First-principles data

Task: estimate the r²SCAN on HSE06 geometries result for N on the Al site in wurtzite AlN (charge +1, spin 1/2, about Cs symmetry, nucleus: Al with 4 N at 1.86 to 2.11 Å, 3.12 Å from the atom with the most spin) (remark: the isotropic part lacks core polarization).
Answer: isotropic ²⁷Al hyperfine coupling a 27.4 MHz and axial ²⁷Al hyperfine coupling b (A∥ = a + 2b) 3.16 MHz

Q: What does HSE06 give for Mg on Al's site next to a vacancy of O in α-Al2O3 [R-3c] (charge 0, spin 1/2, about C1 symmetry, nucleus: Al with 5 O at 1.79 to 1.98 Å, 3.72 Å from the atom with the most spin) (remark: the isotropic part lacks core polarization)?
A: The isotropic ²⁷Al hyperfine coupling a is 34.2 MHz and the axial ²⁷Al hyperfine coupling b (A∥ = a + 2b) is 5.93 MHz.